Simulation summary

We ran PBEsol+DMFT on Ta8NiSi3 (P422) and found that its largest screened d-shell local moment in the paramagnetic phase is 0.058 Bohr magnetons, its largest instantaneous d-shell magnetic moment is 1.088 Bohr magnetons and its m*/m_band is 1.020.

When Ti2MoPd3Ge3 (Amm2) is calculated with PBEsol+DMFT, the largest screened d-shell local moment in the paramagnetic phase is 0.298 Bohr magnetons, the largest instantaneous d-shell magnetic moment is 1.843 Bohr magnetons and the m*/m_band is 1.249.

When BaIr2Ni (R-3m) is calculated with PBEsol+DMFT, the largest screened d-shell local moment in the paramagnetic phase is 0.179 Bohr magnetons, the largest instantaneous d-shell magnetic moment is 1.049 Bohr magnetons and the m*/m_band is 1.227.

We ran PBEsol+DMFT on Rb2MoCl4Br2 (I4/mmm) and found that its largest screened d-shell local moment in the paramagnetic phase is 1.860 Bohr magnetons and its largest instantaneous d-shell magnetic moment is 2.275 Bohr magnetons.